Simulation summary

[HSE06] Cu4Li22O13 [C2/m, #12]: calculated smallest direct gap = 3.29 eV
[HSE06] MgK2GeTe4 [I-42m, #121]: calculated smallest direct gap = 1.50 eV
[r2SCAN+rVV10] SbB2CO6 [P1, #1]: E_form = -1.9 eV atom⁻¹
[r2SCAN+U] VSiO3 [Cmcm, #63]: mean atomic volume = 10 Å^3/atom
[r2SCAN+U+rVV10] WSeF2 [Cmme]: density ρ = 7.14 g/cm^3, energy above the lowest-energy combination of other phases = 86 meV per atom
[r2SCAN] TaRu3TiSr6O18 [R3, #146]: E_form = -2.6 eV atom⁻¹
[r2SCAN+rVV10] BeGe2P2 [Pnna, #52]: E_form = -0.2 eV atom⁻¹
[HSE06] Ti5O8 [P1, #1]: calculated bandgap energy = 0.9 eV
[r2SCAN] V2SnO6 [P-31m, #162]: shear modulus = 113 GPa, elastic modulus = 291 GPa
[PBEsol+DMFT at 600 K, paramagnetic] TaMnN [P4/nmm, #129], double counting: following, bands: pbesol, kelvin: 600: DMFT-calculated electronic gap of the paramagnet = 0.0 eV, DMFT quasiparticle mass enhancement m*/m_b = 3.96, linear specific-heat coefficient γ (DMFT, per f.u.) = 64.4 mJ/(mol K²), long-time μ_loc (DMFT) = 1.79 Bohr magnetons, instantaneous local moment from dynamical mean-field theory = 2.57 Bohr magnetons
[r2SCAN] LiSi3N4 [Cm, #8]: density ρ = 2.70 g/cm^3, energy above the lowest-energy combination of other phases = 127 meV per atom, cohesive energy E_c = 5.49 eV atom⁻¹
[r2SCAN+U] MoNiO3 [Pnma, #62]: maximum magnetic moment on an individual atom = 1.61 Bohr magnetons, magnetization = 0.00 T, min(E_non-FM) − E_FM = -92 meV per magnetic atom